Calculated properties

[r2SCAN meta-GGA] ZrPd5 in Cmmm: E_form = -0.63 eV per atom